At the PET-OMat-S (machine-learned potential) level, Nb₃W₅ in Im3̄m (remark: without LO-TO splitting) shows a highest-frequency Γ mode without LO–TO splitting of 257 cm⁻¹.
At the PBEsol+SOC level, Cs₃ClBr₂ in P3̄m1 shows a V/N of 44.6 Å³/atom.
At the HSE06 level, MgTiGa₂ in P4/mmm (-0.8% axial strain in the [001] direction) shows a lowest q = 0 optical phonon frequency ν_opt (minus sign if imaginary) of 150.2 cm⁻¹.
According to PBEsol, V2MoFe in Fm-3m (remark: without LO-TO splitting) has a highest-frequency Γ mode without LO–TO splitting of 269 cm⁻¹.
According to MACE-MPA-0 (machine-learned potential), Sr₂FeCuO₆ in R3̄ (using the Sr₂FeAuO₆ cell parameters) (remark: without LO-TO splitting) has a highest-frequency Γ mode without LO–TO splitting of 392 cm⁻¹.
According to HSE06, PbGe2S2Se in Cmc21 has an E_f of -0.30 eV/atom.
At the HSE06 level, Ti₃Al₃Si₂C₄ in P3̄m1 shows a mean density of states in a window of roughly ±0.4 eV centred on EF of 0.186 states/eV per atom, a VRH shear modulus G of 59.35 GPa, a Young's modulus E in the Hill approximation of 159.6 GPa, an elastic constant C11 of 360.7 GPa, an elastic constant C12 of 97.67 GPa and an elastic constant C13 of 69.63 GPa.
At the LAK level, TaRh₂B₄ in Immm shows a mean density of states in a window of roughly ±0.2 eV centred on EF of 0.203 states/eV per atom.
At the PBEsol level, SrMgTaPt₂ in I4̄m2 shows a calculated Eg of 0.00 eV.
At the r2SCAN level, CuPSe in Pnma shows a lattice parameter a of 11.51 Å, a b of 3.728 Å, a c-axis length of 5.408 Å, a density of 4.965 g/cm^3 and a ⟨dNN⟩ of 2.226 Å.
According to HSE06, GaPOTeSe2 in P1 has a B0 of 20 GPa.
At the MACE-MPA-0 (machine-learned potential) level, VCr₂SiC₄ in P3m1 shows an elastic constant C44 of 61.21 GPa, a Voigt-Reuss-Hill Poisson ratio ν_VRH of 0.356, a vL (polycrystal) of 6.946 km s⁻¹, an aggregate shear-wave velocity VS of 3.287 km s⁻¹ and a Debye temperature from elastic constants of 508.1 K.
According to PET-OMat-S (machine-learned potential), TaPd₂ in Immm ((001) biaxial strain, ε = +2.4%) has an E_strain of 18.06 meV/atom and an average in-plane stress (tensile positive) of 7.323 GPa.
According to TPSSh, ordered Y₂Se₂.₅S₀.₅ in P1̄ has a calculated lowest direct bandgap of 2.093 eV.
At the r2SCAN level, Au4Pd3 in I4/mmm (on the lattice of Au4Cu3) (remark: without LO-TO splitting) shows a highest-frequency Γ mode without LO–TO splitting of 229 cm⁻¹.
According to r2SCAN, Sc₃MoRu₂ in P4/mmm has a calculated Eg of 0.00 eV.